Computed values

Calculations on [B(HO2)(OH)3]⁻ in aqueous solution (tetrahedral, singlet, ligand bound by 1 O, protonated at O; ligand, in any protonation state: peroxide) with ωB97M-V/SMD//B3LYP-D4 with no outer waters yield a Wiberg bond order from B to the ligand's O of 0.65, a lowest Wiberg bond order from B to hydroxide of 0.79 and a highest Wiberg bond order from B to hydroxide of 0.80. Calculations on [B(O2)(OH)3]2− in water (tetrahedral, singlet, ligand bound by 1 O; ligand, in any protonation state: peroxide) with ωB97M-V/SMD//B3LYP-D4 with no outer waters yield a Wiberg bond order from B to the ligand's O of 0.73, a lowest Wiberg bond order from B to hydroxide of 0.75 and a highest Wiberg bond order from B to hydroxide of 0.79.